First-principles data

transition-state theory on ωB97M-V//r2SCAN+rVV10 run on amorphous HfO2 with 6.7 OH per nm², reaction O-H* + HfCl4 → O-HfCl3* + HCl at a full inhibitor layer of benzotriazole (bound by benzotriazole + OH* → C6H4N3* + H2O; 4.2 per nm²), less one molecule per cell,, 1.19 nm² cell, gas at 10 Pa (remark: not checked against measurements; an unconfirmed saddle; one patch of a glass that a learned potential made; with estimated vibrations) finished: Arrhenius activation energy at 250 °C, relative to the adsorbed state = 0.96 eV, common logarithm of the forward reaction rate coefficient (per second, from the adsorbed state) at 250 °C = 3.9, decadic logarithm of the reaction probability per incident molecule at 250 °C = -2.7